Compound  System  Theory  Remark  Result
the gas-phase reaction NHCHCHNH → NHCHCN + H2  -  RPBE//PBE0-D3(BJ)  the same calculation in ωB97M-V missed its lab check on main-group barriers  ΔH‡_298 (single step) 362.8 kJ mol⁻¹
Mg and Sn co-doped wurtzite AlN (25% and 25% of cation sites, respectively)  0 GPa, Al24Mg12Sn12N48 quasirandom supercell, single configuration, one polar domain  HSE06 hybrid DFT  not checked against measurements  e33 1.56 C/m²; e31 -0.60 C/m²; e15 -0.38 C/m²; e31,f -1.14 C/m²